Computed values

compound, case, theory, ionisation energy [eV]
Zr₃Se₂S₄, two-dimensional structure, HSE06@PBE, 6.67